Formula, Symmetry, Case, experiment, Theory, ΔEf [eV per atom]
CaFeIn, P2/m, -, -, DFT (r2SCAN), -0.33
molybdenum triselenide, P1, -, -, r2SCAN+rVV10, -0.55
Be4Ni3Al5O16, P1, -, -, r2SCAN+U, -2.63
BeSnBi2, I4/mmm, -, -, r2SCAN+rVV10, 0.38
barium metasilicate, Pbcm, -, "BaSiO3 (orthorhombic, P212121): formation enthalpy = -1608 kJ/mol", DFT (r2SCAN), -3.18
NdZn11, I41/amd, -, -, DFT (r2SCAN), -0.26
Al(NO3)2F, Pmn21, -, -, r2SCAN+rVV10, -1.23
Mn2Pt, P4/mmm, -, -, DFT (r2SCAN), -0.56
ZrMo2N4, Pnnm, without spin polarization, -, DFT (r2SCAN), -1.07
Li4InO2, P-3m1, -, -, DFT (r2SCAN), -1.63
cuprous ferrite, I-42d, -, "CuFeO2 (R-3m): formation enthalpy = -127.3 kcal/mol (single crystal, 298 K)", r2SCAN+U, -1.14
BiSc3O6, Pmc21, -, -, r2SCAN+rVV10, -3.19
AuSnO3, Cmmm, -, -, DFT (r2SCAN), -1.05
FeRuPd2, I4/mmm, -, -, DFT (r2SCAN), 0.09
Ca2Cu5O7, P2/m, -, -, r2SCAN+U+rVV10, -1.48
Ru4Si3, Pnma, without spin polarization, -, DFT (r2SCAN), -0.56